Computed values

At the DFT (r2SCAN) level, the tetragonal Hf5VRu4 (110) surface (P4/mmm, no. 123) (6.8 Å thick film) shows a work function of 4.39 eV.
At the DFT (PBEsol) level, the fluorite-type PtSn2 (311) surface (7.8 Å thick film) shows a work function of 4.53 eV.
At the DFT (LDA) level, the (110) surface of Ti2W2C3 (C2/m) (8.7 Å film) shows a work function of 3.61 eV.
According to hybrid DFT (HSE06), the monoclinic Nb5V (100) surface (C2/m, no. 12) (14.5 Å thick film) has a work function of 3.63 eV.
According to HSEsol, the orthorhombic Mg8PdAu2 (001) surface (Immm, no. 71) (6.2 Å thick film) has a work function of 3.87 eV.
At the DFT (PBEsol) level, the (10-10) surface of HfIrIn (P-62m) (15.5 Å film) shows a work function of 4.33 eV.
According to DFT (PBEsol), the monoclinic InSbTe4 (010) surface (C2/m, no. 12) (8.6 Å thick film) has a work function of 4.90 eV.
At the hybrid DFT (HSE06) level, the (11-20) surface of Ru5Ni3 (P3m1) (6.6 Å film) shows a work function of 4.39 eV.
According to DFT (PBEsol), the (10-10) surface of Ni2H (P-3m1) (10.9 Å film) has a work function of 4.56 eV.
At the hybrid DFT (HSE06) level, the (001) surface of Mg6Sn5Bi (Immm) (7.2 Å film) (remark: doubtful) shows a work function of 4.05 eV.
According to r²SCAN+D3(BJ)-ATM, the cubic Sr2MgSn (110) surface (Fm-3m, no. 225) (17.0 Å thick film) has a work function of 2.88 eV.
According to DFT (r2SCAN), the (100) surface of IrB2 (Pmmn) (6.3 Å film) has a work function of 5.16 eV.
According to DFT (PBEsol), a film, in (110) orientation, of ordered Hf0.5Zr0.5Ag (t ≈ 7 Å, outermost Zr atoms replaced with Nb) has a work function of 4.23 eV.
According to MS-PBEl, a film, in (001) orientation, of SrCa4Au2 (ca. 8 Å thick, in the ordered crystal's own setting, outermost Ca sites occupied by Ba) has a work function of 2.08 eV.
At the DFT (PBEsol) level, the (010) surface of Ni2AuAgSn4 (C2/m) (6.1 Å film) shows a work function of 4.31 eV.
At the AM05 level, the trigonal Ti4Nb3Pt2 (0001) surface (P-3m1, no. 164) (8.4 Å thick film) shows a work function of 2.94 eV.
At the HSEsol level, a film, in (001) orientation, of CrIr2 (film thickness ca. 8 Å, {0001} surface in the underlying hexagonal setting) shows a work function of 5.37 eV.
At the r²SCAN+SOC level, the TiNiSi-type TiPtGe (001) surface (15.0 Å thick film) shows a work function of 4.44 eV.
At the DFT (r2SCAN) level, the orthorhombic WV2IrO8 (010) surface (Imm2, no. 44) (9.9 Å thick film) shows a work function of 5.45 eV.
According to DFT (PBEsol), the tetragonal Zr5Zn (110) surface (P4/mmm, no. 123) (6.7 Å thick film) has a work function of 3.97 eV.
At the DFT (r2SCAN) level, the orthorhombic SrMgPd (100) surface (Pnma, no. 62) (15.0 Å thick film) shows a work function of 3.58 eV.
At the DFT (PBEsol) level, the monoclinic NaSO2 (001) surface (P2/c, no. 13) (8.6 Å thick film) shows a work function of 3.94 eV.
At the hybrid DFT (HSE06) level, the (010) surface of Ca2Zn3Al (Cm) (4.5 Å film) shows a work function of 3.12 eV.
According to DFT (PBEsol), the tetragonal Hf2RhAu3 (110) surface (P4mm, no. 99) (9.8 Å thick film) has a work function of 4.63 eV.